Calculated properties

* CaGeSi (Imma): DFT-HSE06 mean atomic volume 19.9 Å^3/atom
* Al₂InNSb₂ (No. 44): DFT-HSE06 (remark: doubtful: it includes the strain energy of another functional's geometry) E_f -0.27 eV atom⁻¹
* Zr2Co2FeNi (C2/m), on the lattice of Zr2Co2NiPd: DFT-r2SCAN DOS within ~0.2 eV of EF 0.886 states/eV per atom, spin polarization P close to the Fermi level -20.47 %, maximum atom-resolved spin moment 2.617 μB
* CN₃Nb₂V₂ (No. 38): MACE-MPA-0 (machine-learned potential) bulk modulus 326 GPa
* BGa₃P₄ (No. 160): DFT-PBEsol (remark: without LO-TO splitting) highest-frequency Γ mode without LO–TO splitting 717 1/cm
* RbLiZnTe2 (P3m1): SevenNet-l3i5 (machine-learned potential) mean atomic volume 31.9 Å^3/atom
* Na2CdZn3AlGaO8 (P1): MACE-MPA-0 (machine-learned potential) lowest zone-center optical phonon frequency (negative if imaginary) 79.80 1/cm
* TaTiW₆ (No. 38): SG4 DOS within ~0.2 eV of EF 0.603 states/eV per atom
* GeNbW (No. 189): revTPSS DOS within ~0.2 eV of EF 0.391 states/eV per atom
* Sn2GeSi9 (P3m1), -1.2% uniaxial strain along [0001]: DFT-r2SCAN lowest zone-center optical phonon frequency (negative if imaginary) 41.46 1/cm
* LaNiGa5 (P4/mmm): MACE-MPA-0 (machine-learned potential) mean atomic volume 19.2 Å^3/atom
* Sb2BiPTe2Se4 (Cm): DFT (LDA) bulk modulus 33 GPa
* Y2NiIn (P4/mmm): DFT-PBEsol (remark: without LO-TO splitting) highest-frequency Γ mode without LO–TO splitting 169 1/cm
* Mo₅Ta₃ (No. 5): DFT-PBEsol Debye characteristic temperature from elastic data 374.2 K
* AlCu₂Pt (No. 119): DFT-PBEsol lowest zone-center optical phonon frequency (negative if imaginary) 112.0 1/cm
* ordered LaIn₀.₇₅Ga₀.₂₅ (No. 166): DFT-PBEsol DOS within ~0.2 eV of EF 0.609 states/eV per atom, VRH shear modulus G 22.60 GPa, E_VRH 59.65 GPa, C11 97.03 GPa, C12 42.35 GPa, C13 26.15 GPa
* ordered Mg₀.₇₅Zn₀.₂₅Se (No. 166): DFT-PBEsol (remark: without LO-TO splitting) highest-frequency Γ mode without LO–TO splitting 327 1/cm
* Ag₃CaGa₂ (No. 65): rev-vdW-DF2 E_f -0.24 eV atom⁻¹
* Ruddlesden–Popper O₇Sr₃Ti₂ (No. 139): DFT-PBEsol bulk modulus 152 GPa
* CdZn4O5 (R3m), +3% biaxial strain in the (0001) plane, other dimensions held: DFT-HSE06 (remark: without LO-TO splitting) highest-frequency Γ mode without LO–TO splitting 553 1/cm
* monoclinic AlNbO4 (C2/m), +2% biaxial strain in the (001) plane: DFT-HSE06 calculated minimum vertical band gap 5.311 eV
* CMgSc₂ (No. 166): MS2 mean atomic volume 19.3 Å^3/atom
* PdPtSn₄ (No. 123): AM05 calculated band-gap energy 0.00 eV
* triclinic CaGe₂O₅, +2% biaxial strain parallel to (100): HISS calculated minimum vertical band gap 5.600 eV, E(ε) − E(0) 8.880 meV atom⁻¹, mean in-plane stress σ∥ (positive = tensile) 6.167 GPa
* AsCuSiTe (No. 160): DFT (LDA) (remark: without LO-TO splitting) highest-frequency Γ mode without LO–TO splitting 358 1/cm
* Cl₄Na₂O₂Ru (No. 139): DD-RSH-CAM calculated minimum vertical band gap 4.680 eV
* TeP2O6F2 (P-3), +1% biaxial strain in the (0001) plane, other dimensions held: HSE06+D3 calculated band-gap energy 5.06 eV
* Co₆NbTi (No. 123): DFT-PBEsol (remark: without LO-TO splitting) highest-frequency Γ mode without LO–TO splitting 281 1/cm
* ordered Mg₀.₇₅Cd₀.₂₅Te (No. 215), -0.5% [111] uniaxial strain: PET-MAD-S 1.6 (machine-learned potential) mean atomic volume 34.0 Å^3/atom
* Cu₂GeTe₄Zn (No. 82), -1.5% biaxial strain parallel to (001): DFT-PBEsol lowest zone-center optical phonon frequency (negative if imaginary) 52.32 1/cm
* Ir₄Mg₃Ta (No. 123): DFT-PBEsol bulk modulus 191 GPa
* ScInGaAl3P6 (P3): r2SCAN+D3(BJ)-ATM mean atomic volume 22.0 Å^3/atom